Compound, Symmetry, Theory, Result
La₂FeCuN, "P4/mmm, No. 123", r2SCAN meta-GGA, size of the N NMR quadrupolar coupling CQ 0.318 MHz; maximum nitrogen nuclear quadrupole resonance (NQR) frequency 0.239 MHz
ScCrO₂Br₂, "Pmm2, No. 25", r2SCAN+U+rVV10, size of the Cr NMR quadrupolar coupling CQ 9.60 MHz; maximum chromium nuclear quadrupole resonance (NQR) frequency 4.88 MHz
TiNb4V, P-1, r2SCAN meta-GGA, size of the V NMR quadrupolar coupling CQ 0.813 MHz; maximum vanadium nuclear quadrupole resonance (NQR) frequency 0.173 MHz
Au₄AlGe, "C2/c, No. 15", r2SCAN meta-GGA, size of the Ge NMR quadrupolar coupling CQ 13.6 MHz; maximum germanium nuclear quadrupole resonance (NQR) frequency 2.13 MHz
CsNdS2, R-3m, r2SCAN+rVV10, size of the S NMR quadrupolar coupling CQ 0.030 MHz; maximum sulfur nuclear quadrupole resonance (NQR) frequency 0.015 MHz
Ti₆OS₂, "C2/m, No. 12", r2SCAN meta-GGA, size of the S NMR quadrupolar coupling CQ 3.94 MHz; maximum sulfur nuclear quadrupole resonance (NQR) frequency 1.98 MHz
KCuThS₃, "Cmcm, No. 63", r2SCAN meta-GGA, size of the Cu NMR quadrupolar coupling CQ 5.30 MHz; maximum copper nuclear quadrupole resonance (NQR) frequency 2.68 MHz; electric field gradient Vzz at Th 15.2 ×10²¹ V/m²; asymmetry parameter η of the Th EFG tensor 0.85; size of the Th NMR quadrupolar coupling CQ 1142 MHz; maximum thorium nuclear quadrupole resonance (NQR) frequency 309 MHz
Rb₃Ce₃TiTe₈, "R-3m, No. 166", r2SCAN+rVV10, size of the Ti NMR quadrupolar coupling CQ 2.51 MHz; maximum titanium nuclear quadrupole resonance (NQR) frequency 0.537 MHz
C₇H₅Cl₆OSb, "P2₁/m, No. 11", r2SCAN+rVV10, size of the O NMR quadrupolar coupling CQ 7.53 MHz; maximum oxygen nuclear quadrupole resonance (NQR) frequency 2.09 MHz
CaTcCl₆, "C2/m, No. 12", r2SCAN+rVV10, size of the Tc NMR quadrupolar coupling CQ 4.31 MHz; maximum technetium nuclear quadrupole resonance (NQR) frequency 0.717 MHz
ordered Ta₀.₅Nb₀.₅Ga, "Pmc2₁, No. 26", r2SCAN meta-GGA, size of the Nb NMR quadrupolar coupling CQ 21.9 MHz; maximum niobium nuclear quadrupole resonance (NQR) frequency 3.46 MHz
Sr₂Ir₃CuAs₄, "P-4m2, No. 115", r2SCAN meta-GGA, size of the Cu NMR quadrupolar coupling CQ 9.29 MHz; maximum copper nuclear quadrupole resonance (NQR) frequency 4.65 MHz
SrPdAgIn, "R3m, No. 160", r2SCAN meta-GGA, size of the In NMR quadrupolar coupling CQ 362 MHz; maximum indium nuclear quadrupole resonance (NQR) frequency 60.3 MHz
BaLaS₂, "R-3m, No. 166", r2SCAN+rVV10, size of the La NMR quadrupolar coupling CQ 13.3 MHz; maximum lanthanum nuclear quadrupole resonance (NQR) frequency 2.86 MHz; electric field gradient Vzz at S -0.09 ×10²¹ V/m²; asymmetry parameter η of the S EFG tensor 0.00; size of the S NMR quadrupolar coupling CQ 0.151 MHz; maximum sulfur nuclear quadrupole resonance (NQR) frequency 0.076 MHz
Ge2Se3S, Cm, r2SCAN+rVV10, size of the S NMR quadrupolar coupling CQ 28.4 MHz; maximum sulfur nuclear quadrupole resonance (NQR) frequency 15.1 MHz
La₂Ni₃CuSn₄, "P-4m2, No. 115", r2SCAN meta-GGA, size of the Cu NMR quadrupolar coupling CQ 2.94 MHz; maximum copper nuclear quadrupole resonance (NQR) frequency 1.47 MHz
double perovskite Sr₂CuIrO₆, -, r2SCAN+U, size of the Cu NMR quadrupolar coupling CQ 99.4 MHz; maximum copper nuclear quadrupole resonance (NQR) frequency 49.7 MHz
Zr₂Ti₂Co₂In₅, "P2/m, No. 10", r2SCAN meta-GGA, size of the Ti NMR quadrupolar coupling CQ 17.9 MHz; maximum titanium nuclear quadrupole resonance (NQR) frequency 3.64 MHz; electric field gradient Vzz at Co 6.50 ×10²¹ V/m²; asymmetry parameter η of the Co EFG tensor 0.33; size of the Co NMR quadrupolar coupling CQ 66.0 MHz; maximum cobalt nuclear quadrupole resonance (NQR) frequency 14.0 MHz
BaPdTlPb, "Cmc2₁, No. 36", r2SCAN meta-GGA, size of the Pd NMR quadrupolar coupling CQ 91.4 MHz; maximum palladium nuclear quadrupole resonance (NQR) frequency 27.0 MHz; electric field gradient Vzz at Tl 12.7 ×10²¹ V/m²; asymmetry parameter η of the Tl EFG tensor 0.05; electric field gradient Vzz at Pb 17.6 ×10²¹ V/m²; asymmetry parameter η of the Pb EFG tensor 0.00
CaAuGaAl, "C2/m, No. 12", r2SCAN meta-GGA, size of the Ga NMR quadrupolar coupling CQ 16.2 MHz; maximum gallium nuclear quadrupole resonance (NQR) frequency 8.47 MHz; electric field gradient Vzz at Al -1.08 ×10²¹ V/m²; asymmetry parameter η of the Al EFG tensor 0.78; size of the Al NMR quadrupolar coupling CQ 3.84 MHz; maximum aluminum nuclear quadrupole resonance (NQR) frequency 1.05 MHz
C₇H₉BrClNO₄, "P-1, No. 2", r2SCAN+rVV10, size of the Br NMR quadrupolar coupling CQ 550 MHz; maximum bromine nuclear quadrupole resonance (NQR) frequency 276 MHz; electric field gradient Vzz at Cl -0.76 ×10²¹ V/m²; asymmetry parameter η of the Cl EFG tensor 0.49; size of the Cl NMR quadrupolar coupling CQ 1.49 MHz; maximum chlorine nuclear quadrupole resonance (NQR) frequency 0.776 MHz
CaY₂Zn, "P4mm, No. 99", r2SCAN meta-GGA, size of the Zn NMR quadrupolar coupling CQ 2.05 MHz; maximum zinc nuclear quadrupole resonance (NQR) frequency 0.614 MHz
Mn₂Pt₅Cu, "I4/mmm, No. 139", r2SCAN meta-GGA, size of the Cu NMR quadrupolar coupling CQ 9.22 MHz; maximum copper nuclear quadrupole resonance (NQR) frequency 4.61 MHz
Ca₂Ir₃CuGe₄, "P-4m2, No. 115", r2SCAN meta-GGA, size of the Cu NMR quadrupolar coupling CQ 21.0 MHz; maximum copper nuclear quadrupole resonance (NQR) frequency 10.5 MHz
Ba₂SrZn₂, "P4/mbm, No. 127", r2SCAN meta-GGA, size of the Zn NMR quadrupolar coupling CQ 9.23 MHz; maximum zinc nuclear quadrupole resonance (NQR) frequency 2.62 MHz
KLiF2, P4/nmm, r2SCAN meta-GGA, size of the Li NMR quadrupolar coupling CQ 0.052 MHz; maximum lithium nuclear quadrupole resonance (NQR) frequency 0.026 MHz
BaPuBr6, R-3, r2SCAN+U, size of the Br NMR quadrupolar coupling CQ 100 MHz; maximum bromine nuclear quadrupole resonance (NQR) frequency 50.6 MHz
CuI₂Cl, "P2₁/m, No. 11", r2SCAN+rVV10, size of the I NMR quadrupolar coupling CQ 1892 MHz; maximum iodine nuclear quadrupole resonance (NQR) frequency 552 MHz; electric field gradient Vzz at Cl 7.12 ×10²¹ V/m²; asymmetry parameter η of the Cl EFG tensor 0.64; size of the Cl NMR quadrupolar coupling CQ 14.1 MHz; maximum chlorine nuclear quadrupole resonance (NQR) frequency 7.49 MHz
BaCa₂Zn₂, "Cmmm, No. 65", r2SCAN meta-GGA, size of the Ca NMR quadrupolar coupling CQ 1.44 MHz; maximum calcium nuclear quadrupole resonance (NQR) frequency 0.309 MHz; electric field gradient Vzz at Zn -3.73 ×10²¹ V/m²; asymmetry parameter η of the Zn EFG tensor 0.21; size of the Zn NMR quadrupolar coupling CQ 11.0 MHz; maximum zinc nuclear quadrupole resonance (NQR) frequency 3.28 MHz
Ba₂ReO₅(OH), "Cm, No. 8", r2SCAN meta-GGA, size of the Re NMR quadrupolar coupling CQ 2046 MHz; maximum rhenium nuclear quadrupole resonance (NQR) frequency 612 MHz; electric field gradient Vzz at H 4.07 ×10²¹ V/m²; asymmetry parameter η of the H EFG tensor 0.01; size of the H NMR quadrupolar coupling CQ 0.281 MHz; maximum hydrogen nuclear quadrupole resonance (NQR) frequency 0.212 MHz
BaSr₂Al₂Sn₂, "Immm, No. 71", r2SCAN meta-GGA, size of the Sr NMR quadrupolar coupling CQ 1.17 MHz; maximum strontium nuclear quadrupole resonance (NQR) frequency 0.184 MHz; electric field gradient Vzz at Al -1.18 ×10²¹ V/m²; asymmetry parameter η of the Al EFG tensor 0.05; size of the Al NMR quadrupolar coupling CQ 4.18 MHz; maximum aluminum nuclear quadrupole resonance (NQR) frequency 1.25 MHz
ZnGaON, "Pca2₁, No. 29", r2SCAN meta-GGA, size of the Ga NMR quadrupolar coupling CQ 27.5 MHz; maximum gallium nuclear quadrupole resonance (NQR) frequency 13.8 MHz; electric field gradient Vzz at O 1.71 ×10²¹ V/m²; asymmetry parameter η of the O EFG tensor 0.20; size of the O NMR quadrupolar coupling CQ 1.06 MHz; maximum oxygen nuclear quadrupole resonance (NQR) frequency 0.315 MHz